Crystal	Symmetry	Theory	Result
bcc molybdenum	-	phonons alone in r²SCAN, at 300 K	electron λ<sub>mfp</sub> (300 K, r2SCAN, any SOC correction applied) 13.1 nm; intrinsic (phonon-limited) resistivity ρ<sub>e</sub>-ph at T = 300 K (r²SCAN plus SOC correction, if any) 5.47 micro-ohm cm
Ag<sub>2</sub>Au<sub>3</sub>	P4/m, tetragonal	the Boltzmann equation for a metal (on r²SCAN's electron-phonon coupling, with PBEsol's spin-orbit correction)	electron λ<sub>mfp</sub> (300 K, r2SCAN, any SOC correction applied) 28.9 nm; intrinsic (phonon-limited) resistivity ρ<sub>e</sub>-ph at T = 300 K (r²SCAN plus SOC correction, if any) 4.07 micro-ohm cm; r2SCAN square-wire resistivity ρ (w = 8 nm, T = 300 K, any SOC correction included) 16.5 micro-ohm cm; electron momentum relaxation time at 300 K (Drude model) 22.0 fs; r2SCAN electrical resistivity anisotropy ratio (max/min, including any SOC correction) 1.01; phonon-limited resistivity at 300 K along the most conductive direction (r2SCAN, with any spin-orbit correction) 4.06 micro-ohm cm
Zr<sub>3</sub>SiC<sub>2</sub>	P6<sub>3</sub>/mmc, hexagonal	phonons alone in r²SCAN, at 300 K	electron λ<sub>mfp</sub> (300 K, r2SCAN, any SOC correction applied) 5.8 nm; ρ<sub>ph</sub>(300 K) 31.38 micro-ohm cm
Sc<sub>4</sub>TaN<sub>5</sub>	Immm, orthorhombic	the Boltzmann equation for a metal (on r²SCAN's electron-phonon coupling, with PBEsol's spin-orbit correction)	electron λ<sub>mfp</sub> (300 K, r2SCAN, any SOC correction applied) 5.1 nm; ρ<sub>ph</sub>(300 K) 48.06 micro-ohm cm; r2SCAN square-wire resistivity ρ (w = 8 nm, T = 300 K, any SOC correction included) 37.7 micro-ohm cm; r2SCAN Drude scattering time τ of electrons at 300 K, including any SOC correction 5.1 fs; r2SCAN electrical resistivity anisotropy ratio (max/min, including any SOC correction) 3.72; phonon-limited resistivity at 300 K along the most conductive direction (r2SCAN, with any spin-orbit correction) 30.86 micro-ohm cm
ScZrPd<sub>6</sub>	I4mm, tetragonal	phonons alone in r²SCAN, at 300 K	electron λ<sub>mfp</sub> (300 K, r2SCAN, any SOC correction applied) 15.1 nm; intrinsic (phonon-limited) resistivity ρ<sub>e</sub>-ph at T = 300 K (r²SCAN plus SOC correction, if any) 16.10 micro-ohm cm
LuBiO<sub>2</sub>	R-3m, rhombohedral	the Boltzmann equation for a metal (on r²SCAN's electron-phonon coupling, with PBEsol's spin-orbit correction)	electron λ<sub>mfp</sub> (300 K, r2SCAN, any SOC correction applied) 5.7 nm; intrinsic (phonon-limited) resistivity ρ<sub>e</sub>-ph at T = 300 K (r²SCAN plus SOC correction, if any) 54.09 micro-ohm cm; r2SCAN square-wire resistivity ρ (w = 8 nm, T = 300 K, any SOC correction included) 46.9 micro-ohm cm; r2SCAN Drude scattering time τ of electrons at 300 K, including any SOC correction 3.5 fs; electrical resistivity anisotropy ratio (max/min) 43.71; phonon-limited resistivity along the most conductive direction at 300 K 36.47 micro-ohm cm
Hf<sub>2</sub>CN	P4/mmm, tetragonal	the Boltzmann equation for a metal (on r²SCAN's electron-phonon coupling, with PBEsol's spin-orbit correction)	electron λ<sub>mfp</sub> (300 K, r2SCAN, any SOC correction applied) 9.5 nm; ρ<sub>ph</sub>(300 K) 12.51 micro-ohm cm; r2SCAN square-wire resistivity ρ (w = 8 nm, T = 300 K, any SOC correction included) 18.4 micro-ohm cm; r2SCAN Drude scattering time τ of electrons at 300 K, including any SOC correction 9.1 fs; r2SCAN electrical resistivity anisotropy ratio (max/min, including any SOC correction) 1.18; phonon-limited resistivity at 300 K along the most conductive direction (r2SCAN, with any spin-orbit correction) 11.25 micro-ohm cm
Ti<sub>2</sub>B<sub>2</sub>C	Cmcm, orthorhombic	phonons alone in r²SCAN, at 300 K	electron λ<sub>mfp</sub> (300 K, r2SCAN, any SOC correction applied) 17.7 nm; ρ<sub>ph</sub>(300 K) 11.01 micro-ohm cm